DFT results

Q: What does HSE06-D3(BJ)//r2SCAN+rVV10 give for the reaction C4H12NSi* + H2O → C4H13NOSi + H* at a full inhibitor layer of bis(dimethylamino)dimethylsilane (bound by SiMe2(NMe2)2 + H* → SiC4H12N* + C2H7N; 1.7 per nm²) on amorphous HfO$_{2}$ with 6.7 OH/nm² (1.19 nm² supercell) (remark: r2SCAN+rVV10 missed its lab check on layers' densities and losses; one patch of a glass that a learned potential made; the saddle covers only part of the step)?
A: The activation barrier (from the adsorbed state) is 1.57 eV and the transition-state energy (relative to the separated reactants) is 0.97 eV.